DFT results

DFT-PBEsol run on wurtzite AlN alloyed with Mg and Ti at 16.7% and 16.7% of the cation sites, respectively, (0001) film at +3% biaxial strain, one quasi-random Al32Mg8Ti8N48 cell, uniform polarization reversal through the layered hexagonal structure (remark: not checked against measurements) finished: ΔEsw (switching barrier) = 44.9 meV per formula unit, total energy change on polarization reversal with the dopant configuration frozen = -2.4 meV per formula unit, c-axis spontaneous polarization, half the polarization change on switching = 102.4 μC/cm2